{"compound": "W6V5Ti", "space_group": "Immm", "system": "(001) surface, 13.0 Å slab", "method": "r2SCAN", "computed E_g [eV]": 0.00}
{"compound": "In4PAsBiSb", "space_group": "Pm", "method": "PBEsol+D3", "mean atomic volume [Å3/atom]": 31.2}